Simulation summary

Fm-3m NbN(100) on F-43m Li2AgSb(100) by r2SCAN+rVV10 -> minimum distance across the interface d_min 1.98 Å, interfacial dipole 0.262 eV
MgAg (110) (Pm-3m) on a Mg2PN3 (100) (Cmc21) substrate by r2SCAN+rVV10 -> minimum distance across the interface d_min 2.11 Å, interfacial dipole 1.55 eV
Ni3P (110) (I-4) on a MgGeAs2 (001) (I-42d) substrate by r2SCAN+rVV10 -> minimum distance across the interface d_min 2.32 Å, interfacial dipole 0.0239 eV
Im-3m Ta(100) on P42/mnm RuIn3(100) by r2SCAN+rVV10 -> minimum distance across the interface d_min 2.65 Å, interfacial dipole 0.0760 eV
Mo (110) (Im-3m) on a Gd3GaO6 (110) (Cmc21) substrate by r2SCAN+rVV10 -> minimum distance across the interface d_min 2.07 Å, interfacial dipole 2.14 eV
Hf (0001) (P63/mmc) on a Cu2CdGeSe4 (001) (I-42m) substrate by r2SCAN+rVV10 -> minimum distance across the interface d_min 2.56 Å, interfacial dipole 0.0308 eV
P63/mmc NiSb(10-11) on I-42d CdSnP2(100) by r2SCAN+rVV10 -> minimum distance across the interface d_min 2.14 Å, interfacial dipole -0.302 eV
ZrGe2 (010) (Cmcm) on an AgYTe2 (100) (P-421m) substrate by r2SCAN+rVV10 -> minimum distance across the interface d_min 2.58 Å, interfacial dipole -1.60 eV
Sn (110) (I41/amd) on a HfZrO4 (110) (P-1) [baddeleyite (110)] substrate, fit 2 by r2SCAN+rVV10 -> minimum distance across the interface d_min 2.10 Å, interfacial dipole 1.15 eV
Li3NbO4 (100) (I-43m) on a PbTiO3 (210) (P4mm) substrate by r2SCAN+rVV10 -> minimum distance across the interface d_min 1.91 Å, interfacial dipole -0.518 eV
Ti3AlC (100) (Pm-3m) on a Bi2Se3 (0001) (R-3m) substrate by r2SCAN+rVV10 -> minimum distance across the interface d_min 2.53 Å, interfacial dipole -0.872 eV
Nb3Al2C (100) (P4132) on an In2O3 (100) (Ia-3) substrate by r2SCAN+rVV10 -> minimum distance across the interface d_min 1.79 Å
Ta2O5 (100) (C2/c) on a ZnAl2O4 (111) (Fd-3m) substrate by r2SCAN+rVV10 -> minimum distance across the interface d_min 1.81 Å
R-3c LaAlO3(01-12) on Pm-3m SrTiO3(100), fit 3 by r2SCAN+rVV10 -> minimum distance across the interface d_min 1.77 Å
NbRu (101) (P4/mmm) on a HfSiO4 (110) (I41/amd) substrate by r2SCAN+rVV10 -> minimum distance across the interface d_min 2.17 Å, interfacial dipole -0.196 eV
TiAlN2 (001) (P4/mmm) [rock salt (100)] on an Ag3PS4 (100) (Pmn21) substrate by r2SCAN+rVV10 -> minimum distance across the interface d_min 2.54 Å, interfacial dipole -3.43 eV
F-43m BAs(110) on Fd-3m Si(111) by r2SCAN+rVV10 -> minimum distance across the interface d_min 2.05 Å
Fm-3m Pt(111) on P41212 TeO2(101) by r2SCAN+rVV10 -> minimum distance across the interface d_min 2.09 Å, interfacial dipole 0.931 eV
Cu (100) (Fm-3m) on a La2Sn2O7 (100) (Fd-3m) substrate by r2SCAN+rVV10 -> minimum distance across the interface d_min 1.95 Å
Co (100) (Fm-3m) on a SrN2O6 (100) (Pa-3) substrate, fit 2 by r2SCAN+rVV10 -> minimum distance across the interface d_min 1.77 Å, interfacial dipole -0.231 eV
Fm-3m Ca(100) on Cmcm InVO4(011) by r2SCAN+rVV10 -> minimum distance across the interface d_min 2.21 Å, interfacial dipole -2.03 eV
TiN (100) (Fm-3m) on a Rb2O (100) (Fm-3m) substrate by r2SCAN+rVV10 -> minimum distance across the interface d_min 3.39 Å, interfacial dipole 1.35 eV
LaCu2 (10-11) (P6/mmm) on a BaTiO3 (110) (P4mm) substrate by r2SCAN+rVV10 -> minimum distance across the interface d_min 2.37 Å, interfacial dipole -0.865 eV
CsAu (100) (Pm-3m) on a Si (100) (Fd-3m) substrate by r2SCAN+rVV10 -> minimum distance across the interface d_min 2.39 Å, interfacial dipole -0.851 eV